1. AlIn$_2$As$_3$ (No. 119), (1 0 0)-oriented surface, d$_{slab}$ = 8.4 Å: PBE ionization energy 4.98 eV
2. wurtzite AlP (No. 186), (10$\bar{1}$0)-oriented surface, d$_{slab}$ = 13.4 Å: PBEsol+D3 ionization energy 5.75 eV